- gas-phase dissociative ionization e⁻ + GeCl2(NEt2) → GeCl2⁺ + NEt2 + 2 e⁻: B2GP-PLYP-D3(BJ)//ωB97X-D3(BJ) (remark: not checked against measurements) thermochemical threshold energy at 0 K 11.40 eV
- polar orthorhombic (Pca21) Hf0.5Zr0.5O2 with Ta on 6.25% of the cation sites and N on 3.12% of the anion sites, stress-free, one quasi-random Hf15Zr15Ta2O62N2 cell, uniform polarization reversal with oxygen crossing the cation planes, through Pbcm: r2SCAN+rVV10 volume per cation site (at the transition state) 32.68 Å³, computed band gap (at the transition state) 3.9 eV
- freestanding (101)-oriented tetragonal ZrO2 (P42/nmc) thin film with a thickness of 5 cation layers, indexed on a 3.6 × 3.6 × 5.2 Å cell, at -1.5% biaxial strain, bare: PBEsol on r2SCAN+rVV10 geometries (remark: not checked against measurements) surface energy (mean of both faces, relative to the equally strained crystal) 1.1 J/m², energy relative to the bulk monoclinic (P21/c) phase without strain 382.7 meV per cation, energy of the equally strained crystal that it was cut from relative to the bulk monoclinic (P21/c) phase without strain 83.9 meV per cation, magnitude of the difference between its faces' vacuum levels 0.00 eV
- gas-phase dissociative ionization e⁻ + Si(nPr)(OMe)3 → Si(nPr)(OMe)2⁺ + OCH3 + 2 e⁻: r2SCAN-D4//ωB97X-D3(BJ) (remark: not checked against measurements) thermochemical threshold energy at 0 K 10.76 eV
- an extra O atom in amorphous TiN, in one cell, at the highest saddle of the easiest endless path, with nearby atoms Ti 1.90, Ti 1.95, Ti 1.97, Ti 2.13 Å away, without zero-point energy: DFT (r2SCAN) (remark: not checked against measurements; for H in metallic glasses such barriers are mostly above the measured ones; a learned potential made the glass) activation energy of permeation (per atom, from triplet O2 gas) -1.64 eV
- amorphous 4:2:3 indium-gallium-zinc oxide, In atom (bonded to 6 O; 3.49 Å from the defect) at an O vacancy holding one H (charge -1; as H on metal; the missing O was bonded to 2 In and 1 Ga; nearest metals In at 1.9 Å, In at 2.1 Å, Ga at 2.9 Å, In at 3.1 Å and Ga at 3.2 Å): DFT (r2SCAN) (remark: such values missed their lab check, which had only other elements; a learned potential made the glass; it may ionize in a larger cell; metals trap two of the electrons, and in HSE06 such forms are almost never as stable as charge +1; includes a lasting rearrangement of the glass) quadrupole coupling C_Q of ¹¹⁵In -117 MHz, field-gradient asymmetry η 0.44
- substitutional fluorine impurity (F_O) in amorphous In-Ga-Zn-O of composition In:Ga:Zn = 1:1:2, at an O site originally bonded to Ga at 1.86 Å, Ga at 1.88 Å, Zn at 1.99 Å: DD-PBE0 (remark: a learned potential made the glass; not checked against measurements; one site in one model) reaction energy of filling the O vacancy (negative if favourable) (from ½F2, charge 0 when empty and +1 when filled, Fermi level at the conduction band minimum) -4.08 eV, reaction energy of filling the O vacancy (negative if favourable) (from ½F2, charge +2 when empty and +1 when filled, Fermi level at the conduction band minimum) -5.61 eV
- (0001)-oriented wurtzite-phase ZnO, surface-hydroxylated to 5.6 bridging OH groups/nm², O atom (in CH4InO; bonded to H and In, and to Zn of the surface) of the adsorbed product of the step O-InMe2* + H2O → O-InMe(OH)* + CH4 (earlier: InMe3 binds at O-H and loses Me as CH4), coverage 0.92 per nm²: r2SCAN ΔSCF on r2SCAN+rVV10 geometries (remark: its lab check passed, but had no case like this; the slab has an unscreened polarization field; the product may have lower forms) final-state (screening) part of the O 1s shift (relative to the substrate's own line) 1.04 eV
- amorphous HfO2 with 6.7 OH per nm², dichlorobis(cyclopentadienyl)hafnium adsorbed on a full inhibitor layer of acetic acid (bound by AcOH + OH* → C2H3O2* + H2O; 6.7 per nm²), 1.19 nm² cell: transition-state theory on optB88-vdW//r2SCAN+rVV10 (remark: not checked against measurements; one patch of a glass that a learned potential made; with estimated vibrations) Arrhenius activation energy of molecular desorption (250 °C) 1.02 eV, log10 of the rate constant of molecular desorption in s⁻¹ (150 °C) 5.4, log10 of the rate constant of molecular desorption in s⁻¹ (250 °C) 7.8, log10 of the rate constant of molecular desorption in s⁻¹ (350 °C) 9.3
- adsorbate-free CuO(111), reaction Cu* + BCl3(g) → [1 B in Cu's place, with 1 Cl adsorbed]* + CuCl2(g) at a top Cu atom (originally bonded to 3 O), 1.39 nm² cell: HSE06-D3(BJ)//r2SCAN+rVV10 (remark: not checked against measurements; r2SCAN+rVV10 distorts this crystal's cell) reaction energy of the conversion -1.66 eV
- polar Pca2₁ ZrO2 containing Ca on 3.12% of cation sites together with compensating O-site vacancies on 1.56% of O sites, (001) film at +3% biaxial strain, one quasi-random Zr31CaO63 cell, uniform polarization reversal with oxygen crossing the cation planes, through Pbcm: r2SCAN+rVV10 volume per cation site (at the transition state) 34.24 Å³, computed band gap (at the transition state) 3.2 eV
- clean (100) surface of TiN, reaction SiH2I2 → SiH2I* + I* at a full inhibitor layer of aniline (bound by aniline → C6H6N* + ½ H2; 4.5 per nm²), 1.78 nm² cell: rev-vdW-DF2//r2SCAN+rVV10 (remark: not checked against measurements) reaction energy (from the separated reactants to the adsorbed products) 0.50 eV